DFT results

SnSb2Te4, Ga on the Sn site in a sheet, 1 in 4; LDA (remark: doubtful); substitutional energy 0.56 eV
willemite-II Si3N4 (space group I-43d), C on the N site, 1 in 16; r²SCAN+rVV10 (remark: doubtful: it includes the strain energy of another functional's geometry); substitutional energy 3.33 eV